Simulation summary

Within binary-encounter-Bethe (BEB) theory on G0W0 levels//ωB97X-D3(BJ), gaseous Sn(CF3) (name: (trifluoromethyl)tin) (remark: not checked against measurements) is found to have a total ionization cross section at an incident electron energy of 50 eV of 8.37 Å², a total ionization cross section at an incident electron energy of 70 eV of 9.06 Å², a total ionization cross section at an incident electron energy of 100 eV of 9.10 Å², a total ionization cross section at an incident electron energy of 200 eV of 7.68 Å², a total ionization cross section at an incident electron energy of 500 eV of 4.80 Å² and a total ionization cross section at an incident electron energy of 1000 eV of 2.99 Å².

gaseous Ti(NEt2)4 (name: tetrakis(diethylamido)titanium) was studied in binary-encounter-Bethe (BEB) theory on G0W0 levels//ωB97X-D3(BJ) (remark: not checked against measurements), where its total ionization cross section at an incident electron energy of 50 eV equals 61.1 Å², its total ionization cross section at an incident electron energy of 70 eV equals 64.3 Å², its total ionization cross section at an incident electron energy of 100 eV equals 62.2 Å², its total ionization cross section at an incident electron energy of 200 eV equals 49.0 Å², its total ionization cross section at an incident electron energy of 500 eV equals 28.6 Å² and its total ionization cross section at an incident electron energy of 1000 eV equals 17.3 Å².

gaseous HfF2(NMe2) (name: (dimethylamido)difluorohafnium) was studied in binary-encounter-Bethe (BEB) theory on G0W0 levels//ωB97X-D3(BJ) (remark: not checked against measurements), where its total ionization cross section at an incident electron energy of 50 eV equals 13.9 Å², its total ionization cross section at an incident electron energy of 70 eV equals 15.0 Å², its total ionization cross section at an incident electron energy of 100 eV equals 14.9 Å², its total ionization cross section at an incident electron energy of 200 eV equals 12.4 Å², its total ionization cross section at an incident electron energy of 500 eV equals 7.53 Å² and its total ionization cross section at an incident electron energy of 1000 eV equals 4.64 Å².

gaseous Ru(CO)(PF3) (name: carbonyl(trifluorophosphine)ruthenium) was studied in binary-encounter-Bethe (BEB) theory on G0W0 levels//ωB97X-D3(BJ) (remark: not checked against measurements; a ground state's spin is unsure), where its total ionization cross section at an incident electron energy of 50 eV equals 14.6 Å², its total ionization cross section at an incident electron energy of 70 eV equals 16.0 Å², its total ionization cross section at an incident electron energy of 100 eV equals 16.2 Å², its total ionization cross section at an incident electron energy of 200 eV equals 13.8 Å², its total ionization cross section at an incident electron energy of 500 eV equals 8.65 Å² and its total ionization cross section at an incident electron energy of 1000 eV equals 5.39 Å².